Simulation summary

[RPBE] Pt atom at the [1-100]-axis symmetric tilt grain boundary on the (11-22) plane of hcp Ru, Γ = 1/0.95 atoms/nm² (remark: the same calculation in r2SCAN missed its lab check): segregation energy at the most stable site, relative to a substitutional site in bulk Ru (negative = favorable segregation) = -0.17 eV